First-principles data

At the r2SCAN+rVV10 level, CdSbP (space group C2) (at 300 K) shows a phonon thermal conductivity in the a direction inside one 100 nm grain of 2.0 W m⁻¹ K⁻¹, a lattice thermal conductivity along the b axis within a single 100 nm grain of 1.1 W m⁻¹ K⁻¹ and a phonon thermal conductivity in the c direction inside one 100 nm grain of 1.6 W m⁻¹ K⁻¹.